First-principles data

isotropic Eliashberg theory in PBEsol run on lanthanum rhodium phosphide LaRhP [P63/mmc] finished: superconducting temperature by isotropic Eliashberg theory = 13.9 K [experiment: LaRhP (phase not stated): superconducting temperature 2.5 K]
isotropic Eliashberg theory in PBEsol run on Au2BeGaPb [P4/nmm] finished: superconducting temperature by isotropic Eliashberg theory = 4.6 K